Simulation summary

Formula & Space group & System & Theory & Remark & Conduction-band effective mass [m₀] \\
\hline
GaCl₂ & Pnna & (001) biaxial strain, ε = -1.5% & PBE & - & 0.93 \\
ordered MoSe₀.₂₅Te₁.₇₅ & P3m1 & (0001) biaxial strain, ε = +1% & r2SCAN & doubtful & 0.77 \\